Simulation summary

compound & method & interface distance d$_{int}$ [angstrom] \\
\hline
Sc(0001) coating on WSi$_{2}$(001) & r2SCAN+rVV10 & 1.90 \\
Ta(110) coating on Ta$_{2}$O$_{5}$(100) & r2SCAN+rVV10 & 1.58 \\
Rh(001) on Al2O3(11−20) (corundum structure) & r2SCAN+rVV10 & 1.71 \\
CuAu(101) coating on LiYF$_{4}$(112) & r2SCAN+rVV10 & 2.16 \\
Cu(001) on MgSiN2(100) (β-NaFeO2 structure) & r2SCAN+rVV10 & 1.88 \\
Nb(110) coating on ε-TaN-structured TaN(10$\bar{1}$1) & r2SCAN+rVV10 & 1.37 \\
Ir(111) on Sr-ended SrHfO3(010) (orthorhombic perovskite structure) & r2SCAN+rVV10 & 2.36 \\
TiN(001) coating on YF$_{3}$(010) & r2SCAN+rVV10 & 2.12 \\
Ba(110) coating on Hf-terminated SrHfO$_{3}$(101) & r2SCAN+rVV10 & 1.98 \\
Pt3Sn(111) on Ta3N5(110) (pseudobrookite structure) & r2SCAN+rVV10 & 2.06 \\
Ag(111) on GeO2(100) (rutile structure) & r2SCAN+rVV10 & 2.43 \\
Mo(110) coating on LaAlO$_{3}$(10$\bar{1}$4) & r2SCAN+rVV10 & 1.66 \\
Rh(001) coating on ZnGa$_{2}$O$_{4}$(001) & r2SCAN+rVV10 & 1.82 \\
Sn(100) on Y2Si2O7(110) (thortveitite structure) & r2SCAN+rVV10 & 2.45 \\
Fe(110) coating on GaN(11$\bar{2}$0) & r2SCAN+rVV10 & 1.82 \\
Al3Sc(111) on Ta-ended Ta2N(10−11) (ε-Fe2N structure) & r2SCAN+rVV10 & 1.50 \\
Nb(110) coating on Sr-terminated SrSnO$_{3}$(010) & r2SCAN+rVV10 & 2.45 \\
Au(001) coating on La$_{2}$O$_{3}$(0001) & r2SCAN+rVV10 & 2.20 \\
Cu(111) coating on YF$_{3}$(010) & r2SCAN+rVV10 & 2.44 \\
Pd(111) coating on Mg$_{2}$SiO$_{4}$(100) & r2SCAN+rVV10 & 2.11 \\
Pb(111) coating on ZrSiO$_{4}$(100) & r2SCAN+rVV10 & 2.48 \\
W(110) coating on tetragonal zirconia-structured HfO$_{2}$(001) & r2SCAN+rVV10 & 1.71 \\
CuPd(110) coating on NaTaO$_{3}$(010) & r2SCAN+rVV10 & 2.08 \\
Cu(111) coating on tetragonal zirconia-structured ZrO$_{2}$(101) & r2SCAN+rVV10 & 1.90 \\
Ir(111) coating on HfSiO$_{4}$(101) & r2SCAN+rVV10 & 2.32 \\
NiAl(110) coating on LaAlO$_{3}$(10$\bar{1}$0) & r2SCAN+rVV10 & 1.74 \\
Al(111) coating on rock salt-structured TaN(110) & r2SCAN+rVV10 & 2.09 \\
CoAl(110) coating on tetragonal zirconia-structured ZrO$_{2}$(001) & r2SCAN+rVV10 & 1.62 \\
Pt(111) coating on Ta-terminated TaB$_{2}$(0001) & r2SCAN+rVV10 & 2.25 \\
W(110) coating on β-gallia-structured Al$_{2}$O$_{3}$(100) & r2SCAN+rVV10 & 2.43 \\
Rh(111) coating on Li$_{2}$CO$_{3}$(001) & r2SCAN+rVV10 & 2.47 \\
Cu(001) coating on rock salt-structured TaN(110) & r2SCAN+rVV10 & 2.01 \\